r²SCAN+rVV10 predicts that monoclinic KHf₂S₄ (P2/m) has a width of hyperbolic range of 1.13 eV and a mean interband ε2 from 800 to 2500 nm of 0.15.